First-principles data

We ran harmonic transition-state theory on rev-vdW-DF2 on the reaction AlH3(N(CH3)3)* → AlH3* + N(CH3)3* on Al-terminated γ-TiAl(110) (remark: this method missed its lab check on barriers) and found that its 200 °C forward rate constant, log10(k/s⁻¹) is 2.7, its 300 °C forward rate constant, log10(k/s⁻¹) is 4.5, its 400 °C forward rate constant, log10(k/s⁻¹) is 5.8, its log10 of the backward rate constant in site⁻¹ s⁻¹ at 300 °C and unit coverages is 5.6 and its log10 of the reactive uptake coefficient per gas-surface collision at T = 300 °C is 0.0. We ran HISS + one-dimensional multiphonon theory with HSE06 coupling on technetium on the hafnium site in monoclinic hafnia (net spin 2 μB at charge +1 and 3 μB at charge 0) (remark: the host also self-traps holes; from an extrapolated curve; depends on where the coupling is taken; such values missed their lab check badly, and real capture can be far faster) and found that its direct non-radiative multiphonon capture cross-section for holes at 300 K, defect initially in charge state 0 is 6.7e-17 cm². When HCOOH on the fully Si–H terminated 4H-SiC(0001) surface (undissociated, 1.02 molecules/nm²) is calculated with ωB97M-V//r²SCAN+rVV10 (remark: not checked against measurements), the adsorption energy E_ads (negative = exothermic) is -0.19 eV. When an orthorhombic (Pca2_1) Hf0.5Zr0.5O2(001) ferroelectric capacitor with Mo(110) electrodes at zero bias (8 cation planes thick, ordered alloy, bcc Mo strained to fit the film, abrupt single-domain model, polarization counted from cubic fluorite, with W in place of all the outermost cations and 1 O added for each outermost cation at its top interface, polarized away from the top interface, at the interface that the polarization points toward) is calculated with r²SCAN+rVV10 (remark: not checked against measurements; the film became distorted at an interface; the film reconstructed here), the interfacial separation (outermost film cations to first electrode plane) is 2.60 Å, the first-layer buckling of the electrode is 0.31 Å, the net Bader charge on the half of the electrode adjacent to the interface is 0.50 e/nm², the ⟨q_Bader⟩ of the film's outermost O atoms is -1.26 e and the maximum height of the film's O atoms above its outermost cation plane is 1.09 Å. We ran r²SCAN-D4//rev-vdW-DF2 on solid Cu(C8H13N2)2 (C8H13N2 has SMILES CN=C(C)C=C1CCC[N-]1) (molecular crystal, space group Pbca, 8 formula units per primitive cell, an ordered model of a disordered crystal) (remark: the same calculation in rev-vdW-DF2 missed its lab check on differences between like compounds) and found that its sublimation energy at 0 K without ZPE is 135.2 kJ mol⁻¹, its ΔH_sub(298 K) estimated as ΔE_static − 2RT is 130.2 kJ mol⁻¹ and its static sublimation energy (D4 dispersion term only) is 85.9 kJ mol⁻¹. We ran DFT-r2SCAN on a lithium interstitial (Li(i)) in bromellite (BeO) (charge state +1) and found that its distance from Li to each of its 4th through 6th closest Be neighbors is 2.18 Å and its Li–Be stretching force constant for the 4th to 6th nearest Be atoms is 3.3 eV/Å². We ran r²SCAN+rVV10//rev-vdW-DF2 on the reaction CNH* → CN* + H* on Mo/N-terminated β-Mo2N(001) (remark: not checked against measurements; the program warned about an electronic state) and found that its ΔEr (each adsorbed species calculated separately) is -0.29 eV. We ran scalar-relativistic r²SCAN on an isolated pair of neutral H and Ge atoms (lowest electronic state found, spin-unrestricted) and found that its number of unpaired electrons (nα − nβ) at r = 0.25 Å is 3, its number of unpaired electrons (nα − nβ) at r = 0.3 Å is 3, its number of unpaired electrons (nα − nβ) at r = 0.35 Å is 3, its number of unpaired electrons (nα − nβ) at r = 0.4 Å is 3, its number of unpaired electrons (nα − nβ) at r = 0.45 Å is 3 and its number of unpaired electrons (nα − nβ) at r = 0.5 Å is 3. We ran r²SCAN + Kubo-Greenwood on PBEsol geometries on randomly placed Ni vacancies in Ni2Al3 in P-3m1 (3.0 per 100 lattice sites, or 8% of the Ni sites, atoms at rest, averaged over directions) (remark: not checked against measurements) and found that its residual resistivity ρ0 is 21.2 μΩ-cm and its residual electrical resistivity normalized by defect concentration is 7.1 μΩ cm per % of sites. We ran RPBE//r²SCAN+rVV10 on OH-bearing a-SiO2 + 4.1 HF(ads)/nm² in a rearranged geometry (simulation cell with a 1.45 nm² cross-section parallel to the surface) (remark: a rebuilt layer, which a real surface needn't reach; one patch of a glass that a learned potential made) and found that its modification-induced vacuum level shift, measured against the potential deep inside the slab is 0.24 eV. When an O vacancy near the interface of Si2N2O on Si(001) (0.1 Å into the Si from interface 2, at a site bonded to 2 Si) is calculated with DFT-r2SCAN (remark: one site in one model; shallow levels aren't counted), the stable charge q for EV ≤ EF ≤ EC of Si is 0.00 e. We ran r²SCAN on r²SCAN+rVV10 geometries on a substrate-free Hf0.5Zr0.5O2 film 8 cation layers thick, cut parallel to the (112) plane of the tetragonal P42/nmc crystal (indexing cell: 3.6 × 3.6 × 5.2 Å, cation order: alternating Hf/Zr planes, NH3 coverage: 3 per 37 Å² cell on each face) (remark: not checked against measurements) and found that its parent-crystal ΔE vs. bulk monoclinic (P21/c) is 114.1 meV per cation. When the decomposition of surface-bound CH3CH2CH3 to surface-bound CH3CH2CH2 and hydrogen adatom on Cu(111) is calculated with harmonic transition-state theory on rev-vdW-DF2 (remark: this method missed its lab check on barriers), the 200 °C forward rate constant, log10(k/s⁻¹) is -2.5, the 300 °C forward rate constant, log10(k/s⁻¹) is 0.0, the 400 °C forward rate constant, log10(k/s⁻¹) is 1.8, the log10 of the backward rate constant in site⁻¹ s⁻¹ at 300 °C and unit coverages is 8.1 and the log10 of the reactive uptake coefficient per gas-surface collision at T = 300 °C is -12.5. We ran r²SCAN+rVV10//rev-vdW-DF2 on Cp adsorbed on Mo(111) (remark: the same calculation in rev-vdW-DF2 missed its lab check) and found that its energy of formation from CH4(g) and H2(g) is 4.16 eV. We ran r²SCAN-D4//ωB97X-D3(BJ) on the InI⁻ + Br dissociation channel of electron attachment to an isolated InBrI molecule (remark: not checked against measurements) and found that its thermochemical threshold at 0 K is 0.99 eV. We ran ωB97X-D3(BJ) on gaseous HfMeF3 (name: trifluoro(methyl)hafnium) and found that its Hf–C separation is 2.202 Å, its Hf–F distance (center to ligand) is 1.908 Å, its smallest C–Hf–F bond angle is 106 °, its largest C–Hf–F bond angle is 107 ° and its F-Hf-F bond angle is 112 °. We ran CCSD(T)//ωB97X-D3(BJ) on gaseous GeCl3(NH2) (name: aminotrichlorogermane) (remark: not checked against measurements) and found that its vertical IE is 10.88 eV, its adiabatic ionization energy is 9.98 eV, its EA (adiabatic) is 1.33 eV and its VDE (anion) is 3.29 eV. When the N_O defect in a-In-Ga-Zn-O with a cation ratio of In:Ga:Zn = 2:1:1 (O site originally coordinated by two Ga (1.86, 1.90 Å) and one In (2.05 Å), Fermi level at the CBM, referenced to ½N2 and ½O2) is calculated with DFT-r2SCAN (remark: a learned potential made the glass; not checked against measurements, and a related check on crystals missed; one site in one model), the defect formation energy E^f[X^q] for q = +1 is 5.40 eV and the defect formation energy E^f[X^q] for q = -1 is 4.32 eV. When P on Si's site next to interstitial H in Si2N2O in Cmc21 (charge 0) is calculated with DFT-r2SCAN (remark: such values missed their lab check), the defect-induced change in the 2p binding energy of one silicon atom 2.7 Å from the center of the defect (initial-state model, relative to the perfect crystal) is 0.14 eV, the defect-induced change in the 2p binding energy of one silicon atom 2.9 Å from the center of the defect (initial-state model, relative to the perfect crystal) is 0.12 eV, the average change in silicon 2p binding energy from its perfect-crystal value for 2 atoms 3.3 Å from the defect center (initial-state approximation) is 0.01 eV, the defect-induced change in the 1s binding energy of one oxygen atom 3.4 Å from the center of the defect (initial-state model, relative to the perfect crystal) is 0.06 eV, the nitrogen 1s initial-state core-level shift (CLS) in binding energy with respect to the pristine crystal, for the one atom with the lower value among 2 inequivalent types 3.4 Å from the center of the defect is 0.09 eV and the initial-state N 1s core-level shift (CLS, binding-energy scale) from pristine bulk for one atom in the shell 3.4 Å from the defect center, higher in value of the shell's 2 site classes is 0.23 eV. When a pair of neutral B and Kr atoms in vacuum (lowest-energy electronic solution found, vs. two non-interacting atoms) is calculated with scalar-relativistic CCSD(T) (remark: not checked against measurements), the interaction energy ΔE_int at 2.6 Å is 0.216 eV, the interaction energy ΔE_int at 2.8 Å is 0.101 eV and the interaction energy ΔE_int at 3 Å is 0.038 eV. We ran PBEsol ΔSCF on r²SCAN+rVV10 geometries on a C atom (in C2H5Zn; bonded to 2 H, C and Zn) of the adsorbed product of the step O-H* + ZnEt2 → O-ZnEt* + C2H6 on am-InGaZnO4 with a surface OH concentration of 6.9 per nm² (adsorbed at a surface density of 0.86 × 10¹⁴ per cm²) (remark: its lab check passed, but had no case like this; one small patch, and a learned potential made the glass; the surface is metastable, as it has a lower form; the product may have lower forms) and found that its C 1s core-level binding energy (CLBE, from the surface's pre-adsorption vacuum level, aligned to one measured peak) is 288.77 eV. When an ordered monolayer of the carboxylic acid C9H18O2 (R-COOH → RCOO* + ½ H2, R = octyl) on uncoated TiN(100) substrate (3.74 × 10¹⁴ molecules/cm², 1 per cell) is calculated with rev-vdW-DF2 (remark: not checked against measurements), the reaction energy per molecule relative to the uncoated surface and gas-phase molecules (negative = favorable) is -2.88 eV, the area-normalized reaction energy with respect to the uncoated substrate and the vapor (negative values favorable) is -10.7 eV/nm² and the work function of the bare surface is 3.20 eV. We ran PBE0-D3(BJ)//ωB97X-D3(BJ) on gaseous RhCp⁻ (quartet, anion of: (cyclopentadienyl)rhodium) (remark: the doublet is spin-contaminated, so the true gap may differ much) and found that its change in electronic energy from quartet to doublet is 0.35 eV. When Zn7Nb6 in R-3m, rhombohedral is calculated with RPBE//rev-vdW-DF2 (remark: not checked against measurements), the formation enthalpy is -0.12 eV per atom.